| Compound | Symmetry | Functional | Result |
|---|---|---|---|
| Li6FeN4 | P42/nmc | DFT (r2SCAN) | density of states effective mass for electrons 2.5 mₑ; 300 K effective density of conduction-band states N_C 9.8e+19 cm^-3; energy separation to the next conduction band of the same spin 0.21 eV; effective hole mass 1.3 mₑ; m_dh* 1.3 mₑ; 300 K effective density of valence-band states N_V 3.9e+19 cm^-3 |
| Na4ZnO3 | Cc | DFT (r2SCAN) | density of states effective mass for electrons 0.39 mₑ; 300 K effective density of conduction-band states N_C 6e+18 cm^-3; spacing of the two lowest CBs 2.19 eV; effective hole mass 8.7 mₑ; m_dh* 13 mₑ; 300 K effective density of valence-band states N_V 1.2e+21 cm^-3 |
| triclinic C16H18OS | P-1 | r2SCAN+rVV10 | density of states effective mass for electrons 3.6 mₑ; 300 K effective density of conduction-band states N_C 1.7e+20 cm^-3; spacing of the two lowest CBs 0.00 eV; effective hole mass 15 mₑ; m_dh* 7.6 mₑ; 300 K effective density of valence-band states N_V 5.2e+20 cm^-3 |
| monoclinic C12H11Br4NO2 | P21 | r2SCAN+rVV10 | density of states effective mass for electrons 3.6 mₑ; 300 K effective density of conduction-band states N_C 1.7e+20 cm^-3; spacing of the two lowest CBs 0.01 eV; effective hole mass 19 mₑ; m_dh* 13 mₑ; 300 K effective density of valence-band states N_V 1.2e+21 cm^-3 |
| trigonal Cd5O4(OH)2 | P-3m1 | r2SCAN+rVV10 | density of states effective mass for electrons 0.22 mₑ; 300 K effective density of conduction-band states N_C 2.6e+18 cm^-3; spacing of the two lowest CBs 1.17 eV; effective hole mass 1.7 mₑ; m_dh* 6.8 mₑ; 300 K effective density of valence-band states N_V 4.5e+20 cm^-3 |
| TlCrO4 | Pnma | DFT (r2SCAN) | density of states effective mass for electrons 7.7 mₑ; 300 K effective density of conduction-band states N_C 5.4e+20 cm^-3; spacing of the two lowest CBs 0.00 eV; effective hole mass 4.6 mₑ; m_dh* 5.9 mₑ; 300 K effective density of valence-band states N_V 3.6e+20 cm^-3 |
| tetragonal Ga2PoSe2 | I41md | r2SCAN+rVV10 | density of states effective mass for electrons 0.87 mₑ; 300 K effective density of conduction-band states N_C 2e+19 cm^-3; spacing of the two lowest CBs 1.03 eV; effective hole mass 1.3 mₑ; m_dh* 1.9 mₑ; 300 K effective density of valence-band states N_V 6.7e+19 cm^-3 |
| rhombohedral Mg2ZnMoO6 | R3 | DFT (r2SCAN) | density of states effective mass for electrons 5.7 mₑ; 300 K effective density of conduction-band states N_C 3.4e+20 cm^-3; spacing of the two lowest CBs 0.26 eV; effective hole mass 1.9 mₑ; m_dh* 3.6 mₑ; 300 K effective density of valence-band states N_V 1.7e+20 cm^-3 |
| monoclinic C8H20NiO4P2S4 | P21/c | r2SCAN+rVV10 | density of states effective mass for electrons 20 mₑ; 300 K effective density of conduction-band states N_C 2.2e+21 cm^-3; spacing of the two lowest CBs 0.00 eV; effective hole mass 27 mₑ; m_dh* 12 mₑ; 300 K effective density of valence-band states N_V 1.1e+21 cm^-3 |
| cubic Rb2TiF6 | - | DFT (r2SCAN) | density of states effective mass for electrons 36 mₑ; 300 K effective density of conduction-band states N_C 5.4e+21 cm^-3; spacing of the two lowest CBs 0.00 eV; effective hole mass 12 mₑ; m_dh* 28 mₑ; 300 K effective density of valence-band states N_V 3.7e+21 cm^-3 |
| monoclinic GeOSe | Cc | DFT (r2SCAN) | density of states effective mass for electrons 0.44 mₑ; 300 K effective density of conduction-band states N_C 7.4e+18 cm^-3; spacing of the two lowest CBs 2.15 eV; effective hole mass 1.2 mₑ; m_dh* 1.2 mₑ; 300 K effective density of valence-band states N_V 3.2e+19 cm^-3 |
| monoclinic Cs2Bi2US6 | C2/m | r2SCAN+rVV10 | density of states effective mass for electrons 9.7 mₑ; 300 K effective density of conduction-band states N_C 7.6e+20 cm^-3; energy separation to the next conduction band of the same spin 0.00 eV; effective hole mass 24 mₑ; m_dh* 10 mₑ; 300 K effective density of valence-band states N_V 8.3e+20 cm^-3 |